Simulation summary

PBEsol run on Nb2IrPdSi2 [No. 26], Ge atom occupying a Si lattice site (site 1 of 2), 1/8 substitution finished: energy of substitution = 0.81 eV
optB88-vdW run on PdAu2Cu2Zn2 [C2/m], (001) surface, 12.5 Å film (remark: doubtful) finished: density of states within about 0.2 eV of the Fermi energy = 0.293 states/eV per atom
PBEsol run on YbFe4Ge2 [P42/mnm], (100) surface, 10.6 Å film finished: surface formation energy = 1.94 J/m²
PET-OMat-S (machine-learned potential) run on Sr2MgAu4Si3 [P-4m2], neutral Mg vacancy, 40-atom cell, from the pure elements finished: energy of formation = 0.74 eV
r²SCAN+SOC run on Hf3SSe3Te2 [No. 156], neutral missing S atom, 36-atom simulation cell finished: density of states within about 0.4 eV of the Fermi energy = 0.275 states/eV per atom
LDA run on Mo4AsP7 [No. 1] finished: density of states within about 0.4 eV of the Fermi energy = 0.189 states/eV per atom
PBEsol run on InRhO3 [Pnma], (100) surface, 10.8 Å film finished: VBM depth below vacuum = 5.16 eV
PET-OMat-S (machine-learned potential) run on Zr2Ti2PdAu [No. 119] finished: G_VRH = 33.17 GPa, Young's modulus (Voigt–Reuss–Hill average) = 91.11 GPa, max. Γ phonon freq. (computed cell) = 246.8 cm-1, formation energy referenced to the P4/mmm phases of Zr4PdAu and Ti4PdAu = 28.91 meV per atom, Poisson's ratio from the Hill-averaged bulk and shear moduli = 0.373, speed of sound (longitudinal, polycrystalline) = 4.386 km s⁻¹
r2SCAN run on Cs3Na5Te8 [No. 8] (remark: doubtful: it includes the strain energy of another functional's geometry) finished: enthalpy of formation = -0.86 eV/atom
HSE12s run on Sn2Pt3S3Se7 [No. 156], neutral missing Pt atom (site 1 of 3), 45-atom simulation cell finished: density of states within about 0.4 eV of the Fermi energy = 0.214 states/eV per atom
HSE06 run on W4B3(110) slab [No. 12], d_slab = 11.8 Å (remark: doubtful: it includes the strain energy of another functional's geometry) finished: surface formation energy = 3.88 J/m²
PBEsol run on In2MnHf2S6 [No. 12] finished: enthalpy of formation = -1.03 eV/atom
MS0 run on As4Te3 [No. 12] finished: density of states within about 0.4 eV of the Fermi energy = 0.185 states/eV per atom
r²SCAN+D3(BJ) run on GdTe3 [Cmcm], sheet, 2 layers finished: WF = 5.09 eV
r2SCAN run on NaCl-type SnSe, As atom occupying a Se lattice site, 1/16 substitution (remark: doubtful) finished: energy of substitution = 0.87 eV
rVV10 run on SnAt2 [P63mc] finished: electron effective mass m* = 0.17 mₑ
PBEsol run on Y4As3Te [Pmmm], P substituting for Te, 1 in 4 finished: density of states within about 0.4 eV of the Fermi energy = 0.207 states/eV per atom
LDA run on Zr2NiAu3Al2 [No. 156] finished: density of states within about 0.4 eV of the Fermi energy = 0.497 states/eV per atom
PET-MAD-S 1.6 (machine-learned potential) run on Ta3WS6Te2 [P1], Se substituting for S (next to 2 Ta and 1 W), 1 in 24 (remark: doubtful: it includes the strain energy of another functional's geometry) finished: energy of substitution = 0.42 eV
HSE06 run on FePt2 [I41/amd], (001) surface, 17.2 Å film (remark: doubtful: it includes the strain energy of another functional's geometry) finished: surface formation energy = 2.12 J/m²
HSE03 run on Ti2TaGe6 [No. 21] finished: calculated bandgap energy = 0.00 eV
LDA run on Zr2Ti3Ge4(010) slab [No. 14], d_slab = 13.8 Å (remark: doubtful: it includes the strain energy of another functional's geometry) finished: surface formation energy = 2.40 J/m²
rev-vdW-DF2 run on PtSSe [No. 164], two-dimensional (2D) nanosheet, 4-layer-thick film finished: conduction band minimum below the vacuum level = 5.47 eV
r²SCAN+D3(BJ)-ATM run on SnPtO4(010) slab [No. 65], d_slab = 9.9 Å finished: surface formation energy = 1.46 J/m²
HSE06 run on YSc2Pt9 [P4/mmm], neutral Sc vacancy, 24-atom cell, from the pure elements (remark: doubtful: it includes the strain energy of another functional's geometry) finished: energy of formation = 6.14 eV
PBEsol run on Pd7In, (100)-cut slab, t ≈ 8 Å, outermost In atoms replaced with Al finished: calculated bandgap energy = 0.00 eV
HSE06 run on TiRuCoGe [F-43m], (110) surface, 6.3 Å film finished: density of states within about 0.2 eV of the Fermi energy = 0.224 states/eV per atom, spin polarization around the Fermi energy = 15.06 %, largest local magnetic moment (spin contribution) = 1.641 μB
MACE-MPA-0 (machine-learned potential) run on YLuCu4O8 [No. 82] finished: mean atomic volume = 11.0 Å³ per atom
LDA run on V11Cr(010) slab [No. 65], d_slab = 6.3 Å finished: WF = 5.23 eV
mBEEF run on HfCoAl2 [Cmcm], (001) surface, 13.2 Å film finished: density of states within about 0.2 eV of the Fermi energy = 0.418 states/eV per atom
HSE06+D3(BJ) run on Al4S4TeSe [No. 8] (remark: doubtful: it includes the strain energy of another functional's geometry) finished: formation energy referenced to the C2/m phases of Al2S2Se and Al2S2Te = 6.498 meV per atom
r2SCAN run on Cr2TiHf2N5 [No. 166], neutral antisite Cr on the Ti sublattice, 40-atom simulation cell finished: density of states within about 0.4 eV of the Fermi energy = 0.300 states/eV per atom, spin polarization around the Fermi energy = -1.41 %, largest local magnetic moment (spin contribution) = 2.545 μB